{"formula": "Sn4C2AsSe", "sg": "P-6m2", "xc": "vdW-DF3-opt1", "remark": "doubtful: it includes the strain energy of another functional's geometry", "E_form [eV per atom]": 0.56}
{"formula": "CeMgP2Pt2", "sg": "P-3m1, No. 164", "xc": "LDA", "E_form [eV per atom]": -1.04}
{"formula": "LaLi3Al2", "sg": "P6/mmm", "xc": "PBEsol", "E_form [eV per atom]": -0.10}
{"formula": "Y2ZrN3", "sg": "P-3m1", "xc": "HSE06", "remark": "doubtful: it includes the strain energy of another functional's geometry", "E_form [eV per atom]": -1.91}